The 12 non-hydroxyl O atoms (those within 4 Å of the defect) at interstitial H (charge -1; as a hydroxyl; nearest metals Zn at 2.4 Å, Zn at 2.5 Å, In at 2.6 Å, In at 2.6 Å and In at 2.7 Å) in a-InGaZnO (In:Ga:Zn = 2:1:3) was studied in r2SCAN (remark: not checked against measurements; a learned potential made the glass; metals trap two of the electrons, and in HSE06 such forms are almost never as stable as charge +1; includes a lasting rearrangement of the glass; without the cell's charged background, about 0.2 eV higher per unit of positive charge), where its average initial-state O 1s core-level binding energy shift relative to the same atoms in the defect-free structure equals -0.07 eV. Rh on Hf's site in HfZrO4 (Pc) (polar orthorhombic phase, Hf and Zr in alternate (001) planes, charge -1) was studied in r2SCAN (remark: such values missed their lab check), where its O 1s E$_{B}$(defective) − E$_{B}$(pristine) in the initial-state picture for an atom 3.7 Å from the defect centre equals -0.13 eV and its O 1s E$_{B}$(defective) − E$_{B}$(pristine) in the initial-state picture for an atom 5.0 Å from the defect centre equals -0.25 eV. an isolated pair of neutral Sb and La atoms (lowest electronic state found, classical scattering by the repulsive part of the potential, by centre-of-mass energy) was studied in scalar-relativistic Hartree-Fock (remark: not checked against measurements), where its MTCS at 100 eV equals 6.44 Å², its MTCS at 300 eV equals 3.94 Å², its MTCS at 1000 eV equals 2.16 Å² and its MTCS at 3000 eV equals 1.14 Å². $\mathrm{Re_{Al}}$ in wurtzite aluminum nitride (P6$_{3}$mc) was studied in r2SCAN with HSE06 band edges, where its ZPL of the conduction-band-to-defect transition (initial charge state +2) equals 3.13 eV, its E$_{rel}$ (e⁻ capture at q = +2) equals 0.70 eV, its average phonon energy ⟨ħω⟩ for electron trapping at a defect of charge +2 equals 84 meV, its lower-bound estimate of the Huang–Rhys parameter S for electron trapping in charge state +2 equals 8.4, its classical barrier height E$_{b}$ for radiationless electron capture at defect charge +2 equals 2.11 eV and its emission FWHM at 300 K for electron capture in charge state +2 equals 0.59 eV. gaseous IrH(OH)Cl(CO)3 was studied in ωB97X-D3(BJ), where its permanent electric dipole moment (μ) equals 3.88 D. Within r2SCAN, the $\mathrm{O_{P}}$–$\mathrm{Zn_{Ga}}$ center in zinc-blende gallium phosphide (F-43m) (charge 0, C3v symmetry, local vibrational mode: the highest of 2, 2-fold degenerate) (remark: may lie within the host's longitudinal optical band) is found to have a fraction of the mode's kinetic energy localized on the defect's O atom of 0.77. Within r2SCAN, $\mathrm{Ca_{Hf}}$ in HfO$_{2}$ (hafnium oxide) (Pca2$_{1}$) is found to have a nearest-neighbour Ca–O distance, charge state 0 of 2.13 Å, a displacement of Ca from the lattice site in charge state 0 of 0.24 Å, a nearest-neighbour Ca–O distance, charge state -1 of 2.23 Å, a displacement of Ca from the lattice site in charge state -1 of 0.06 Å, a nearest-neighbour Ca–O distance, charge state -2 of 2.20 Å and a displacement of Ca from the lattice site in charge state -2 of 0.06 Å. Within r2SCAN, the HCP Ru (0001)/BCC Mo (110) heterostructure (the lowest in energy of 3 small samples, listed from the bottom up, matched at 15:14 surface cells, strained by up to 1.4%, each crystal's close-packed rows turned from the last one's by 11°, with about 25% of the atoms exchanged at random between the two interfacial planes) (remark: this method missed its lab check; the mixing is imposed, and needn't be stable) is found to have an interfacial work of adhesion between the Ru underlayer and the Mo overlayer, with the demixing contribution included of 4.96 J/m2. Within rev-vdW-DF2, the reaction Co(CH$_{3}$CH(CH$_{2}$)NC(CH$_{3}$)NCH(CH$_{3}$)CH$_{3}$)* → Co* + CH$_{3}$CH(CH$_{2}$)NC(CH$_{3}$)NCH(CH$_{3}$)CH$_{3}$* on Co/Si-terminated CoSi(100) (remark: DFT didn't follow the whole path) is found to have a r(Co···N) of the scissile bond in the transition structure of 2.20 Å, an abs(ν$_{imag}$) at the TS, rigid slab of 11 cm^-1, a net adsorbate charge at the transition state from Bader analysis of -1.09 e and a change in forward activation energy on including zero-point energy of 0.01 eV. Within LC-ωPBE-D3(BJ)/SMD//B3LYP-D4, hydrolytic cleavage of the silicon–nitrogen bond of the SiCN model compound Si(OH)$_{3}$-NHCH$_{3}$ by H$_{3}$O⁺ in aqueous acid (3 further explicit waters, etchant at 1 mol/L, associative path) (remark: this method missed its lab check; the change with temperature is unreliable; ωB97M-V's Si-N barriers are far below those from measured etch rates) is found to have a lg(k/s⁻¹) per bond from Eyring theory at 80 °C and c(etchant) = 1 mol/L of 7.6 and a lg(k/s⁻¹) per bond from Eyring theory at 160 °C and c(etchant) = 1 mol/L of 7.4. Within r2SCAN, an O atom (bonded to 2 In and 2 Ga; 2.43 Å from the defect) at interstitial H (charge -1; as H on metal; nearest metals In at 1.9 Å, In at 1.9 Å, Zn at 2.7 Å, In at 3.2 Å and In at 3.3 Å) in amorphous In-Ga-Zn oxide (In:Ga:Zn = 3:2:1) (remark: not checked against measurements; a learned potential made the glass; usually not the lowest form at this charge; without the cell's charged background, about 0.2 eV higher per unit of positive charge; with the core hole its sign may differ) is found to have an initial-state O 1s core-level shift (CLS) from the mean O binding energy in the defect-free film of -0.19 eV and an initial-state O 1s core-level binding energy shift relative to the same atom in the defect-free structure of -0.38 eV. gaseous Nb(NMe2)3 (name: tris(dimethylamido)niobium) was studied in ωB97M-V//ωB97X-D3(BJ) (remark: not checked against measurements), where its vertical ionization energy equals 5.89 eV and its adiabatic ionization energy equals 5.11 eV. A Zn atom (bonded to 3 O at 1.84 to 1.94 Å) in amorphous InGaZnO4 (cooled at 270 K/ps) (defect-free, quenched sample 2) was studied in LAK on r2SCAN geometries (remark: such values missed their lab check; a learned potential made the glass), where its C_Q(⁶⁷Zn) equals 48.4 MHz. The band of the wag of SiH2 bonded to Cl and Si (one mode per cell) at the reacting site before the step SiH2Cl* → SiH* + HCl(g) (at two bonded surface atoms (Si-SiH2Cl and Si-H)) on Si(110) with adsorbed H covering the rest of the surface (1.3 nm² cell) was studied in PBEsol (remark: not checked against measurements; rough, from few k-points), where its infrared band strength per cell, summed over the two in-plane axes equals 35 km/mol. an unsupported (100) nanosheet comprising 6 cationic layers of orthorhombic Pca21-ZrO$_{2}$ (polar axis c, with 1 × (O replaced by NH) on each face per 26 Å² cell) was studied in HSE06 on r2SCAN+rVV10 geometries (remark: not checked against measurements; sensitive to the arrangement of H; the k-mesh can miss a band edge), where its depth of the bulk conduction band minimum below the mean vacuum level of the two faces equals 2.01 eV. a free-standing (110) film of 3 cation layers cut from zinc blende (F-43m) ZnO (indexed on a 4.5 × 4.5 × 4.5 Å cell, bare) was studied in r2SCAN on r2SCAN+rVV10 geometries (remark: not checked against measurements), where its surface energy (mean of both faces) equals 1.2 J/m2, its energy relative to bulk wurtzite (P63mc) equals 745.3 meV per cation, its energy of the crystal that it was cut from relative to the bulk wurtzite (P63mc) phase equals 17.6 meV per cation and its magnitude of the vacuum-level step across the film equals 0.00 eV.